First-principles data

When TlSe-type In₀.₅Ga₀.₅Se(100) (4.0 Å thick film) is calculated with DFT-LDA, the E_vac − E_CBM is 5.2 eV.
We ran HSE06 hybrid DFT on the (010) surface of GaAl2Sb3 (space group Cc) (13.0 Å film) and found that its E_vac − E_CBM is 4.0 eV.